Computed values

Within PBEsol ΔSCF on r2SCAN+rVV10 geometries, a surface Si atom (bonded to 3 Si, and to C of the adsorbate; 1.2 Å below the adsorbate-free surface's top heavy atom) beside reacted acetic acid (inserted into a surface Si-Si bond) on bare Si(111), with adatoms and rest atoms (2×2) (adsorbed at a surface density of 0.65 × 10¹⁴ per cm²) (remark: the real surface's full reconstruction is left out; other products may be lower) is found to have a Si 2p3/2 core ionization energy (relative to the vacuum level of the surface with no adsorbate, calibrated using one experimental peak) of 104.34 eV and a ΔE$_{B}$(Si 2p3/2) relative to the substrate line of 0.11 eV.